Simulation summary

## bilayer of GaSe-type Ga2SSe (S-Ga-Ga-Se from the bottom) on PtSe2 in AbC BccB stacking, stacking written from the bottom layer up, anion sites capitalized, lattice mismatch fully accommodated by strain
r2SCAN+rVV10 results
remark: not checked against measurements
VBM relative to the vacuum level above (at 0.17 of the way from Γ to K): -5.582 eV
projected weight of the highest-energy valence band state on layer 1 from the bottom: 72 %
projected weight of the highest-energy valence band state on layer 2 from the bottom: 28 %
CB edge position (0.72 of the way from the zone centre to K) vs. top vacuum level: -4.078 eV
fraction of the CBM state localized on layer 1 from the bottom: 99 %
fraction of the CBM state localized on layer 2 from the bottom: 1 %